## w-AlN, carbon at the nitrogen position complexed with silicon at the aluminum position, charge 0, atom: Si with 1 C at 1.78 Å and 3 N at 1.81 Å, part of the defect
HSE06 ΔSCF on r²SCAN geometries results
remark: such values missed their lab check; the frozen core may make Si's shifts 10 to 20% too large
core-level Si 2p binding-energy shift (relative to Si on Al's site at charge +1): -1.37 eV

## the gas-phase dissociation MeOH⁺ → CH2OH + H⁺, parent molecule: methanol
ωB97M-V//ωB97X-D3(BJ) results
remark: not checked against measurements
dissociation energy at 0 K: 6.90 eV

## the gas-phase dissociative ionization e⁻ + WSF2 → WF2 + S⁺ + 2 e⁻
r²SCAN-D4//ωB97X-D3(BJ) results
remark: not checked against measurements; a ground state's spin is unsure
thermochemical threshold energy at 0 K: 16.25 eV

## Si–N bond cleavage in Si(OH)3-NHSi(CH3)3 (a cluster model of SiCN) by F⁻ in aqueous solution, 3 added explicit waters, c(etchant) = 1 mol/L, along the associative path
ωB97M-V/SMD//B3LYP-D4 results
remark: this method missed its lab check; the change with temperature is unreliable; ωB97M-V's Si-N barriers are far below those from measured etch rates
Gibbs energy barrier at 80 °C (largest rise from the reactants or any minimum reached first): 82.0 kJ/mol
log10 of the Eyring rate per bond in s⁻¹ (80 °C, 1 mol/L of etchant): 0.7

## electron-impact cracking of RuO2F gas to RuOF⁺ + O + 2e⁻
CCSD(T)//ωB97X-D3(BJ) results
remark: not checked against measurements; some of this molecule's thresholds have a large triples correction
thermochemical threshold energy at 0 K: 13.95 eV

## cubic InAs (F-43m), iron at the indium position, charge state 0, 5 unpaired spins
PBEsol results
distance from Fe to As (the 4 nearest As): 2.41 Å

## HfO2(-111) (monoclinic, hydroxylated, terminal OH 2.3/nm², bridging OH 2.3/nm²), band of the antisymmetric deformation of CH3 bonded to C (2 modes per cell) at the reacting site after the step OH* + EtSH → SEt* + H2O, supercell cross-section 1.3 nm²
PBEsol results
remark: such values missed their lab check in r2SCAN+rVV10; the product may have lower forms
harmonic wavenumber (intensity-weighted mean): 1404 cm-1

## loss of one I atom from adsorbed SiFI3 to the Co/Si-terminated CoSi(100) surface, leaving SiFI2* and I*
optB88-vdW//rev-vdW-DF2 results
remark: not checked against measurements
reaction energy (each species adsorbed separately): -0.50 eV